Simulation summary

Within DFT-PBEsol, Zr3Ta2C5 (space group R-3m) is found to have a density of states N(E) averaged over approximately EF ± 0.2 eV of 0.293 states/eV per atom. Within DFT (LDA), an ultrathin sheet of ZrSnS4 is found to have a formation energy of -0.98 eV atom⁻¹. NaTlGa2Te4 (space group I422) was studied in PET-MAD-S 1.6 (machine-learned potential), where its GH equals 13.03 GPa, its Young's modulus (Voigt–Reuss–Hill average) equals 33.08 GPa, its highest Gamma-point phonon wavenumber of the calculated cell equals 229.3 cm^-1, its mixing enthalpy with respect to I4/mcm TlGaTe2 and I4/mcm NaGaTe2 equals 2.563 meV/atom, its VRH Poisson's ratio equals 0.270 and its polycrystalline longitudinal sound velocity equals 2.627 km s⁻¹. Within SCAN, HfRhSi (space group P-62m) (remark: doubtful: it includes the strain energy of another functional's geometry) is found to have a formation energy of -1.12 eV atom⁻¹. Nb3VSe8 (space group P3m1) was studied in DFT-PBEsol, where its density of states N(E) averaged over approximately EF ± 0.4 eV equals 0.643 states/eV per atom, its spin polarization near EF equals -7.41 % and its max. atomic spin moment ms equals 1.089 μ_B. P substituting for C in a sheet of C (1 in 32) was studied in DFT (LDA) (remark: doubtful), where its E_vac − E_CBM equals 4.54 eV. Mo2SSe2Te (space group P3m1) was studied in PBE+D3(BJ), where its a-axis length equals 3.294 Å and its c lattice constant equals 25.57 Å. The (100) surface plane of RuRh (space group C2) (5.7 Å thick film) was studied in PET-OMAD-S (machine-learned potential), where its specific surface energy equals 3.00 J m⁻². Within PBEsol+D3(BJ), ordered Na0.75Li0.25H (space group Pm-3m) is found to have a mean atomic volume of 11.6 Å³/atom. P replacing S in NbWS2Te2 (space group P-6m2) (x_P = 25%) was studied in r2SCAN+rVV10, where its density of states N(E) averaged over approximately EF ± 0.4 eV equals 0.666 states/eV per atom. In experiments on HfC (phase not stated), the mean surface energy is 1.825 J/m² (1773 K, multiphase equilibrium). Within DFT-PBEsol, the (001) surface plane of rock-salt hafnium monocarbide (space group Fm-3m) (18.4 Å thick film) is found to have a specific surface energy of 1.97 J m⁻². Within DFT-PBEsol, a neutral missing Si atom (site 2 of 5) in Si5C3 (space group Pm) (Si-rich environment, 32 atoms per supercell) is found to have an E_f of 3.31 eV.